Simulation summary

HSE06 (relaxed in HSE06) run on self-trapped holes (a peroxide at charge +2) in amorphous InGaZnO4 (cooled at 270 K/ps) (remark: a learned potential made the glass; not checked against measurements, and a related check on crystals missed) finished: standard deviation over sites at the top of the valence band of the transition level (+2/0) = 0.19 eV, standard deviation over sites at the top of the valence band of the transition level (+2/+1) = 0.24 eV, standard deviation over sites at the top of the valence band of the transition level above valence band (+2/0) = 0.21 eV, standard deviation over sites at the top of the valence band of the transition level above valence band (+2/+1) = 0.29 eV, standard deviation over sites at the top of the valence band of the transition level above valence band (+1/0) = 0.22 eV
r2SCAN run on alpha-quartz SiO2 [P3221], vacancy of O next to a vacancy of O, net spin 1 μB at charge +1 and 0 μB at charge 0, in a metastable form at charge +1 (remark: one charge is never the lowest (negative U)) finished: mass-weighted displacement ΔQ between the charge states (+1/0) = 2.52 amu^½ Å, largest displacement of an atom between the charge states (+1/0) = 0.27 Å
r2SCAN run on amorphous ternary oxide containing indium and zinc in a mole ratio of 2 to 1, O atom (bonded to 1 In and 3 Zn at 1.93 to 2.14 Å), no defects, quench #8 (remark: such values missed their lab check; a learned potential made the glass) finished: quadrupole coupling C_Q of ¹⁷O = 2.19 MHz, field-gradient asymmetry η = 0.41
r2SCAN molecular dynamics run on bare monoclinic ZrO2(-111), one impact of a neutral 25 eV Ar atom, incident along the normal, on a line that passes 0.79 Å from O 1.2 Å below the top and 1.61 Å from Zr 1.2 Å below the top, slab at 0 K, depths below the host's highest atom, negative above it (remark: one trajectory, not a mean) finished: depth of the projectile (at 34.8 fs) = 0.32 Å, depth of the projectile (at 51.6 fs) = 0.70 Å, depth of the projectile (at 115.3 fs) = 0.03 Å, depth of the projectile (at 152.6 fs) = -1.12 Å, depth of the projectile (at 188.5 fs) = -2.29 Å, depth of the projectile (at 225.1 fs) = -3.47 Å
DD-PBE0 on HSE06 geometries run on diamond-cubic Ge [Fd-3m], Al on Ge's site next to N on Ge's site, at the measured lattice, charge -1, spin 1/2, about Cs symmetry, nucleus: Ge with 3 Ge at 2.45 to 2.46 Å, with the most spin (remark: this charge is never the stable one) finished: net spin on the atom (in its Voronoi cell) = 0.351 electrons
rev-vdW-DF2 run on NiCp(NO) adsorbed on Al/Ni-terminated NiAl(110) precovered with 3.0 (Cp) per nm², 1.64 nm² cell finished: shortest bond from adsorbate Ni to surface Ni = 2.50 Å, shortest bond from adsorbate Ni to surface Al = 2.61 Å, shortest bond from adsorbate N to surface Ni = 1.89 Å, shortest bond from adsorbate N to surface Al = 1.90 Å, shortest bond from adsorbate O to surface Al = 1.85 Å, longest Ni-C bond length within the adsorbate = 2.28 Å
LAK on r2SCAN geometries run on Si-substituted GaP (F-43m, P-site dopant fraction 6.25%, dopant concentration 1.5×10²¹ cm⁻³), periodically repeated neutral dopants, lattice constants fixed at the undoped r2SCAN values, no SOC (remark: not checked against measurements) finished: number of free holes per dopant = 1
PBEsol with a finer k-mesh on r2SCAN+rVV10 geometries run on a shorted capacitor of wurtzite Al0.67Sc0.33N (0001) between Ru-ended RuAl(001) electrodes, 8 cation planes thick, ordered alloy with zigzag chains of the rarer cation, CsCl-type RuAl strained to fit the film, abrupt single-domain model, polarized from bottom to top, with one N moved from the film's outermost layer into the electrode at the top interface, one per 83 Å², neutral cell (remark: not checked against measurements; the electrode is strained by up to 5.5%) finished: energy to move that N into the electrode = 2.74 eV
r2SCAN run on P_Sc at the CSL interface between Al₃Sc(111) and 3C-SiC(111) with Si termination of the 3C-SiC, areal solute density 1/1.16 nm⁻², commensurate 4:13 surface cells, θ = 13.9°, ε(SiC) = 4.1%, 4.1% (remark: this method missed its lab check; an idealized interface, with no sites tried inside the SiC; the conductor would break within itself first) finished: Rice-Wang change in the work of separation per solute atom (negative if embrittling) (solute on the Al3Sc fracture surface) = 0.91 eV, change in the work of separation per area (solute on the Al3Sc fracture surface) = 0.13 J/m²
r2SCAN with HSE06 band edges run on MgZn3Se4 [P-43m], As on Mg's site, an ordered alloy (remark: the host's gap may be too narrow) finished: transition level above valence band (+2/+1) = 0.33 eV, transition level below conduction band (+2/+1) = 2.31 eV, transition level above valence band (+1/0) = 1.90 eV, transition level below conduction band (+1/0) = 0.74 eV, transition level above valence band (0/-1) = 2.26 eV, transition level below conduction band (0/-1) = 0.38 eV
r2SCAN run on NbSi2 [P6222], O migration by the interstitial mechanism, at the highest saddle for diffusion in three dimensions, O next to 2 Si and 1 Nb (remark: rough, from a coarse k-mesh) finished: relaxation volume = 12.1 Å³
PBEsol run on Al-substituted Hf site at the (110) twin boundary of monoclinic-phase HfO₂, in charge state -1, with 1.15 nm² of boundary area per solute atom (remark: not checked against measurements; no finite-size charge correction) finished: segregation energy from a substitutional site in bulk HfO2 (negative if bound) (most stable site) = -0.40 eV
PBEsol on r2SCAN geometries run on iridium monosilicide (IrSi) [Pnma, no. 62], Cu diffusion via vacancies, at a Si lattice site with a paired Si vacancy, cell axes ordered b < a < c, rich limits bounded by the pure elements or by spontaneously forming vacancies, no competing compounds included (remark: the same calculation in r2SCAN missed its lab check; diffusion in real samples may be far faster) finished: activation energy of diffusion with equilibrium vacancies (Ir-rich) = 2.71 eV, activation energy of diffusion with equilibrium vacancies (Si-rich) = 4.17 eV
PBE0-D3(BJ)/SMD//B3LYP-D4 with 12 explicit outer waters run on aqueous complexation of [Sc(H₂O)₇]³⁺ with the dianion C₆H₄O₂²⁻ yielding [Sc(C₆H₄O₂)(H₂O)₄]⁺ plus 3 H₂O, ligand, in any protonation state: catecholate (remark: the same calculation in ωB97M-V/SMD missed its lab check; the method's mean absolute error on like measurements is 3.3 log units) finished: log10 of the binding constant at 25 °C = 23.4
optB88-vdW//rev-vdW-DF2 run on Ir(hfac)(CO)2 adsorbed on Ir(111) precovered with 5.6 CO per nm², 1.61 nm² cell, hfac: hexafluoroacetylacetonate (remark: the same calculation in rev-vdW-DF2 missed its lab check on clean surfaces) finished: adsorption energy (negative if bound) = -1.60 eV, change in adsorption energy from the clean surface (positive if weaker) = 1.25 eV
HSE06 ΔSCF on r2SCAN geometries run on amorphous Ga-Zn oxide (Ga:Zn = 5:1), O atom (neighbours Ga at 1.83 Å (which has 4 O), Ga at 1.91 Å (4 O), Zn at 2.00 Å (5 O); 2.59 Å from the defect) at an O vacancy (charge 0; the missing O was bonded to 3 Ga; nearest metals Ga at 1.5 Å, Ga at 1.8 Å, Ga at 2.4 Å, Zn at 3.2 Å and Ga at 3.5 Å) (remark: not checked against measurements; a learned potential made the glass) finished: core-level O 1s binding-energy shift (relative to its element's mean in the defect-free film) = 0.29 eV
HSE06 run on trigonal lithium niobate, Ca_Li defect, chemical potentials referenced to the elemental phases (remark: not checked against measurements) finished: formation energy with Fermi level in mid gap = -2.43 eV, most stable charge with Fermi level in mid gap = 1 e, formation energy with Fermi level at valence band top (charge +1) = -4.99 eV
HSE06 on r2SCAN geometries run on a-InGaZnO (In:Ga:Zn = 3:2:1), Ga atom (bonded to 4 O; to 5 O without the defect; 2.20 Å from the defect) at an O vacancy holding one H (charge -1; as H on metal; the missing O was bonded to 1 In, 2 Ga and 1 Zn; nearest metals Ga at 1.8 Å, Ga at 2.2 Å, In at 2.5 Å, Ga at 3.0 Å and Zn at 3.2 Å) (remark: such values missed their lab check; a learned potential made the glass; it may ionize in a larger cell; metals trap two of the electrons, and in HSE06 such forms are almost never as stable as charge +1; includes a lasting rearrangement of the glass) finished: quadrupole coupling C_Q of ⁷¹Ga = 25.6 MHz
PBEsol run on α-Al₂O₃(0001) (hydroxylated, bridging OH: 15.3 nm⁻²), band of the bend of CH bonded to two C and Ru (mixed with the C-C stretch of CH2 bonded to two C; the 7th highest in wavenumber of 7 such; 3 modes per cell) at the reacting site after the step Ru(chd)(CO)3 → Ru(chd)(CO)2* + CO (chd = 1,3-cyclohexadiene), simulation cell of 1.4 nm² (remark: such values missed their lab check in r2SCAN+rVV10; the product may have lower forms) finished: harmonic wavenumber (intensity-weighted mean) = 845 cm-1
r2SCAN+rVV10 run on otherwise H-terminated Si(111), band of the Si-H stretch of SiH bonded to three Si (2 modes per cell) at the reacting site after the step SiHCl3(g) → SiHCl2* + Cl* (at two neighbouring top atoms (bare Si and bare Si)), simulation cell of 1.2 nm² (remark: the product may have lower forms) finished: harmonic wavenumber (intensity-weighted mean) = 2184 cm-1, anharmonic wavenumber (Morse estimate) = 2106 cm-1, harmonic wavenumber with D in place of H = 1570 cm-1
ωB97X-D3(BJ) run on reactant adduct in the vapor-phase ligand-exchange step Ti(CH₃)Cl₃ + AlI₃ → TiCl₃I + Al(CH₃)I₂, multiplicity: singlet finished: Ti-C distance (bond that the reaction breaks) = 2.01 Å, Ti-C Mayer bond order (bond that the reaction breaks) = 1.24, Al-I distance (bond that the reaction breaks) = 2.58 Å, Al-I Mayer bond order (bond that the reaction breaks) = 0.72, Ti-I distance (bond that the reaction forms) = 2.75 Å, Ti-I Mayer bond order (bond that the reaction forms) = 0.72
ωB97M-V/SMD//B3LYP-D4 with no outer waters run on [Cr(H₂PO₄)₂(H₂O)₄]⁺(aq), octahedral, quartet, ligand bound by 2 phosphoryl O, protonated at phosphoryl O ×4; ligand, in any protonation state: phosphate finished: lowest Wiberg bond order from Cr to the ligand's phosphoryl O = 0.46, highest Wiberg bond order from Cr to the ligand's phosphoryl O = 0.47, lowest Wiberg bond order from Cr to water = 0.32, highest Wiberg bond order from Cr to water = 0.35
r2SCAN run on HfSi2 [Cmcm], free-standing 0.83 nm thick (110) film, 14 atomic layers, both faces Si-terminated and cut 0.38 Å above the next Si layer, 300 K, current along [001], by projection on atomic spheres finished: share of the ballistic conductance (layer 7 from the top, Si) = 1.6 %
rev-vdW-DF2 run on surface reaction CoCl₂(ads) → CoCl(ads) + Cl(ads) on CoSi(100) (Co/Si termination, Co precoverage 20.5 nm⁻²), A = 1.17 nm² (remark: this method missed its lab check on clean surfaces' barriers; it may split as it lands) finished: activation barrier from the adsorbed reactant = 0.10 eV
HSE06 run on beta-Ga2O3 [C2/m], In on Ga's site next to S on O's site, charge +1, spin 1/2, on the O site with 3 Ga at a mean 1.91 Å and the Ga site with 6 O at a mean 2.00 Å, about C1 symmetry, nucleus: S with 2 Ga at 2.23 to 2.34 Å, 1 O at 2.39 Å and 1 In at 2.53 Å, part of the defect and with the most spin (remark: this charge is never the stable one; the isotropic part lacks core polarization) finished: principal ³³S hyperfine value (smallest in size) = 58.7 MHz, principal ³³S hyperfine value (middle in size) = 59.6 MHz, principal ³³S hyperfine value (largest in size) = 203 MHz
r2SCAN+rVV10 run on 4H-SiC(112̄0), clean before adsorbing 7.5 S nm⁻², cell area 1.07 nm² finished: mean Bader charge before the modification (surface C bonded to 1 S of the added atoms) = -2.76 e, mean Bader charge after the modification (surface C bonded to 1 S of the added atoms) = -2.02 e, mean length of the intact back bonds to Si before the modification (surface C bonded to 1 S of the added atoms) = 1.793 Å, mean length of the intact back bonds to Si after the modification (surface C bonded to 1 S of the added atoms) = 1.951 Å
PW6B95-D3(BJ)//ωB97X-D3(BJ) run on gas-phase protolysis Ti(N(CH3)2)2Cl2 + HI → Ti(N(CH3)2)Cl2I + HN(CH3)2 (remark: the same calculation in ωB97M-V missed its lab check on activation energies) finished: activation enthalpy at 298 K (from separated reactants, singlet path) = -12.5 kJ/mol
rev-vdW-DF2 run on HI on acac-precovered Rh(111) (1.9 acac/nm²), 1.57 nm² cell, acac: acetylacetonate finished: net Bader charge on the adsorbate = 0.14 e, work function change on adsorption = -0.16 eV, highest harmonic wavenumber of the adsorbate = 1914 cm-1
transition-state theory with Eckart tunneling on ωB97M-V//ωB97X-D3(BJ) run on the gas-phase protolysis Co(CH2CHCH2)(CO)3 + HN(CH3)2 → Co(N(CH3)2)(CO)3 + CH3CHCH2 (remark: this method missed its lab check on rates; needs a change of spin, so may be far slower) finished: log10 of the reaction probability per collision (100 °C, triplet path, high-pressure limit) = -20.4, log10 of the reaction probability per collision (200 °C, triplet path, high-pressure limit) = -17.0, log10 of the reaction probability per collision (300 °C, triplet path, high-pressure limit) = -14.7, log10 of the reaction probability per collision (400 °C, triplet path, high-pressure limit) = -13.0
r2SCAN molecular dynamics run on tungsten diselenide (WSe₂), knocked-on selenium atom, 2H, 3-fold W-coordinated PKA, 150 atoms, T = 0 K, r2SCAN+rVV10 lattice constants, PKA direction [-0.11 -0.89 1 -0.55] at 104° to a bond, impact parameter 1.2 Å on the Se atom 4.9 Å ahead, one run, E_PKA = 11.9 eV (remark: may be off, as a trajectory didn't conserve energy well) finished: kinetic energy of the struck atom (at 7.21 fs) = 11.16 eV, kinetic energy of the struck atom (at 9.37 fs) = 10.77 eV, kinetic energy of the struck atom (at 13.8 fs) = 9.86 eV, kinetic energy of the struck atom (at 18.44 fs) = 8.89 eV, kinetic energy of the struck atom (at 28.54 fs) = 6.94 eV, kinetic energy of the struck atom (at 43.22 fs) = 4.88 eV
r2SCAN+rVV10 run on OH adsorbed on bare Ni(100), coverage 1.04 per nm², intact finished: shortest bond from adsorbate O to surface Ni = 2.09 Å, largest change in O-H bond length on adsorption = -0.007 Å
PBE0-D3(BJ)/SMD//B3LYP-D4 run on HO₂⁻ cleavage of the Si–N bond in Si(OH)₂F–NHSiH₃ (Si3N4 cluster model) in aqueous solution, without O–O bond scission, associative pathway, 3 additional explicit waters, etchant concentration 1 mol/L (remark: this method missed its lab check; ωB97M-V's Si-N barriers are far below those from measured etch rates) finished: Gibbs energy barrier at 25 °C (largest rise from the reactants or any minimum reached first) = 47.0 kJ/mol, log10 of the Eyring rate per bond in s⁻¹ (25 °C, 1 mol/L of etchant) = 4.6